DFT results

When Be$_4$HgTe$_5$ in #119 is calculated with r²SCAN, the density ρ is 5.815 g/cm³, the mean NN distance is 2.500 Å, the lattice parameter a is 4.099 Å, the lattice parameter c is 29.73 Å and the ⟨d⟩ from the Hg site to its 4 NNs is 2.798 Å.
When Y$_4$PdAu$_2$Zn in #166 (-1% uniaxial strain along [11-20]) is calculated with PBEsol+DMFT, the maximum dynamically screened moment of a d shell in the paramagnetic state is 0.006 μB, the largest instantaneous d-shell magnetic moment is 0.729 μB and the QP mass enhancement is 1.001.
We ran vdW-DF2 on CoFe$_3$N$_4$ in #38 and found that its DOS near E$_F$ (about ±0.4 eV) is 0.616 states/eV per atom.
When molybdenum triselenide in #74 is calculated with r²SCAN, the DOS near E$_F$ (about ±0.2 eV) is 0.680 states/eV per atom.
We ran GGA-PBEsol on ZrAgAl in #74 and found that its DOS near E$_F$ (about ±0.2 eV) is 1.186 states/eV per atom.
When K$_3$SiH$_7$ in #127 is calculated with SevenNet-l3i5 (machine-learned potential), the formation enthalpy is -0.15 eV/atom.
We ran rVV10 on C10H6Ga2F4N4 in C2/m (+1.5% uniaxial strain along [001]) and found that its computed direct gap E$_g$,dir is 3.758 eV.
We ran Stillinger-Weber (force field) on CdZn$_2$HgS$_4$ in #82 and found that its elastic stiffness coefficient c$_{44}$ is 32.91 GPa, its Hill-averaged Poisson ratio is 0.329, its longitudinal sound velocity v$_l$ (polycrystalline) is 4.573 km/s, its polycrystalline transverse sound velocity is 2.308 km/s and its Debye temperature from elastic constants is 273.8 K.
We ran PET-OMat-S (machine-learned potential) on Mo$_4$Al in #87 and found that its isotropic shear modulus μ (Hill approximation) is 94.53 GPa, its Hill Young's modulus E$_H$ is 247.5 GPa, its elastic stiffness coefficient c$_{11}$ is 328.5 GPa, its elastic stiffness coefficient c$_{12}$ is 150.9 GPa, its elastic stiffness coefficient c$_{13}$ is 160.7 GPa and its elastic stiffness coefficient c$_{33}$ is 342.1 GPa.
When Sc$_4$RuCo in #97 (at 8 GPa) is calculated with HSE, the cell volume per atom is 17.9 Å³/atom.
When Hf$_6$NO in #147 is calculated with r²SCAN, the cell volume per atom is 17.2 Å³/atom.
When Y2HgAl in P4/mmm (on the lattice of Y2ZnAl) is calculated with MS1, the DOS near E$_F$ (about ±0.2 eV) is 0.480 states/eV per atom and the ⟨v$_F$⟩ is 4.227 10⁵ m/s.
We ran GGA-PBEsol on Ba$_3$SnHf$_2$O$_9$ in #123 (at 1.5 GPa) and found that its cell volume per atom is 14.1 Å³/atom.
We ran HSE on Tl$_4$F$_3$Br in #47 and found that its m$_e$* is 0.38 m₀.
We ran rVV10 on C$_8$H$_6$N$_2$O$_2$S$_4$ in #2 and found that its hole effective mass (harmonic mean over directions) is 0.751 m₀.
We ran GGA-PBEsol on InAl$_3$PBi$_3$ in #25 and found that its DOS near E$_F$ (about ±0.2 eV) is 0.065 states/eV per atom.